Computed values

PBE0-D3(BJ)/SMD//B3LYP-D4 run on HF attack on a Si(GeH3)(OH)2-GeH3 cluster representing SiGe with Si–Ge bond rupture in aqueous medium, extra explicit waters: 2, etchant: 1 M, mechanism: associative (remark: this method missed its lab check; the change with temperature is unreliable; ωB97M-V's barriers for Ge and SiGe are far above those from measured etch rates) finished: log10 of the Eyring rate per bond in s⁻¹ (80 °C, 1 mol/L of etchant) = 1.2
PBE0-D3(BJ)/SMD//B3LYP-D4 run on aqueous cleavage of the Si-N bond of the silicon oxynitride cluster model Si(OSiH3)2(NH2)-NHSiH3 by F⁻ with NH4⁺, reactants plus 3 explicit H2O, preformed etchant complex conc. 1 M, associative mechanism (remark: this method missed its lab check; the change with temperature is unreliable; ωB97M-V's Si-N barriers are far below those from measured etch rates) finished: log10 of the Eyring rate per bond in s⁻¹ (80 °C, 1 mol/L of preassociated etchant) = 4.2
r2SCAN-D4/SMD//B3LYP-D4 run on oxidative attack of aqueous H2O2, together with HCl, on the Si–Ge bond of the SiGe model cluster SiH2(OH)-GeH3, 3 additional explicit water molecules, 1 M preassociated etchant, stepwise oxidation (remark: this method missed its lab check; the change with temperature is unreliable; ωB97M-V's barriers for Ge and SiGe are far above those from measured etch rates) finished: log10 of the Eyring rate per bond in s⁻¹ (80 °C, 1 mol/L of preassociated etchant) = 4.7
LC-ωPBE-D3(BJ)/SMD//B3LYP-D4 run on the aqueous cleavage of the Si-N bond of Si(OH)3-N(SiH3)2 (a cluster model of silicon nitride) by H2O2 (keeping its O-O bond), 3 further explicit waters, etchant at 1 mol/L, associative path (remark: this method missed its lab check; the change with temperature is unreliable; ωB97M-V's Si-N barriers are far below those from measured etch rates) finished: log10 of the Eyring rate per bond in s⁻¹ (80 °C, 1 mol/L of etchant) = -4.1
PBE0-D3(BJ)/SMD//B3LYP-D4 run on aqueous-phase scission of the silicon–germanium bond in Si(OH)2F-GeH3 (a molecular model for SiGe) by the HF2⁻ ion, extra explicit waters: 3, etchant: 1 M, mechanism: associative (remark: this method missed its lab check; the change with temperature is unreliable; ωB97M-V's barriers for Ge and SiGe are far above those from measured etch rates) finished: log10 of the Eyring rate per bond in s⁻¹ (80 °C, 1 mol/L of etchant) = 4.5
PBE0-D3(BJ)/SMD//B3LYP-D4 run on aqueous oxidation of an edge SiH2-Si linkage in an H-terminated 10-atom Si cluster that represents the (100) surface, by H2O2 in the presence of HCl, 3 extra waters included explicitly, relative to the preassociated etchant at 1 M, single-step oxidation path (remark: this method missed its lab check; the change with temperature is unreliable) finished: log10 of the Eyring rate per bond in s⁻¹ (80 °C, 1 mol/L of preassociated etchant) = -7.5
ωB97M-V/C-PCM//B3LYP-D4 run on the aqueous cleavage of the Si-O bond of Si(OSiH3)(OH)2-OSiH3 (a cluster model of SiO2) by water, 1 further explicit water, in pure water, associative path (remark: this method missed its lab check; the change with temperature is unreliable) finished: log10 of the Eyring rate per bond in s⁻¹ (80 °C, in pure water) = -5.3, log10 of the Eyring rate per bond in s⁻¹ (160 °C, in pure water) = -3.7
r2SCAN-D4/SMD//B3LYP-D4 run on the aqueous oxidation of the Si-Si bond of Si(SiH3)F2-SiH3 (a cluster model of silicon) by H2O2, 4 further explicit waters, etchant at 1 mol/L, multistep oxidation (remark: this method missed its lab check; the change with temperature is unreliable) finished: log10 of the Eyring rate per bond in s⁻¹ (80 °C, 1 mol/L of etchant) = 7.9
DLPNO-CCSD(T)/CBS//B3LYP-D4 plus ωB97M-V/SMD solvation run on reaction of HF(aq) with the low-k SiOCH model cluster Si(CH3)(OH)2-OSiH3 that cleaves the Si–O bond, extra explicit waters: 2, etchant: 1 M, mechanism: associative (remark: this method missed its lab check; the change with temperature is unreliable) finished: log10 of the Eyring rate per bond in s⁻¹ (80 °C, 1 mol/L of etchant) = -0.5
PBE0-D3(BJ)/SMD//B3LYP-D4 run on aqueous-phase scission of the silicon–oxygen bond in Si(OH)F2-OSiH3 (a molecular model for SiO2) by the OH⁻ ion, extra explicit waters: 2, etchant: 1 M, mechanism: associative (remark: this method missed its lab check; the change with temperature is unreliable) finished: log10 of the Eyring rate per bond in s⁻¹ (80 °C, 1 mol/L of etchant) = 4.7
LC-ωPBE-D3(BJ)/SMD//B3LYP-D4 run on the aqueous cleavage of the Ge-Ge bond of Ge(OH)F2-GeH3 (a cluster model of germanium) by OH⁻, 3 further explicit waters, etchant at 1 mol/L, associative path (remark: this method missed its lab check; the change with temperature is unreliable; ωB97M-V's barriers for Ge and SiGe are far above those from measured etch rates) finished: log10 of the Eyring rate per bond in s⁻¹ (80 °C, 1 mol/L of etchant) = -7.7
LC-ωPBE-D3(BJ)/SMD//B3LYP-D4 run on aqueous oxidation of the Si-Si bond of Si(OH)3-SiH2BH3⁻ (a cluster model of boron-doped silicon) by peracetic acid, explicit solvation by 3 extra waters, 1 molar etchant, oxidation in more than one elementary step (remark: this method missed its lab check; the change with temperature is unreliable) finished: log10 of the Eyring rate per bond in s⁻¹ (80 °C, 1 mol/L of etchant) = -3.4